Computed values

Q: What does hybrid DFT (HSE06) give for LaAgMgTe$_3$ (space group P2$_1$/m, No. 11)?
A: The calculated band gap E$_g$ is 1.11 eV.

Q: What does DFT (r2SCAN) give for Mg$_3$Ga$_2$Al (space group Ibam, No. 72)?
A: The calculated band gap E$_g$ is 0.00 eV.

Task: estimate the DFT (r2SCAN) result for Eu$_3$Au$_2$ (space group R$\bar{3}$, No. 148).
Answer: calculated band gap E$_g$ 0.00 eV

Task: estimate the hybrid DFT (HSE06) result for C6H6BrNO2 (space group P21/c).
Answer: calculated band gap E$_g$ 3.33 eV